Computed values

Compound & Case & Functional & Remark & Internuclear distance r(Si–Si), attacked atom to leaving atom [angstrom] & Si–S_mol distance at the attacked Si [angstrom] & S(molecule)–H(transferred) distance [angstrom] & Si(leaving)–H(transferred) distance [angstrom] \\
\hline
hydrogenated amorphous silicon (a-Si:H) containing 10% hydrogen (H$_{12}$Si$_{108}$ supercell) & reaction Si-Si + H2S → Si-SH + H-Si of one molecule with one Si-Si bond, at one 2.39 Å bond picked for a low transition state, with the attacked Si bonded to 4 Si, and the leaving Si to 4 Si at angles of 94°, 120° and 124° to the bond, with the molecule beside it, before it reacts & r2SCAN+rVV10 & a learned potential made the glass & 2.38 & 2.89 & 1.36 & 3.06 \\